Within HSE06-D3//r2SCAN+rVV10, atomic N adsorbed on GaN(0001), with three Cl for every four top Ga atoms (coverage 0.95 per nm², reacted: NCl (with Cl from the surface, on Ga)) (remark: not checked against measurements; the slab has an unscreened polarization field; other products may be lower) is found to have an E_ads for reactive adsorption from the gas phase (negative if exothermic) of -1.72 eV. An O atom (bonded to 3 Ga; 2.73 Å from the defect) at an O vacancy holding one H (charge +1; as H on metal; the missing O was bonded to 2 Ga and 1 Zn; nearest metals Ga at 1.7 Å, Zn at 2.0 Å, Ga at 2.5 Å, Ga at 2.8 Å and Ga at 3.2 Å) in amorphous GaZnO_x (Ga/Zn = 5/1) was studied in HSE06 on r2SCAN geometries (remark: such values missed their lab check; a learned potential made the glass), where its ¹⁷O quadrupole coupling constant (C_Q) equals 5.97 MHz.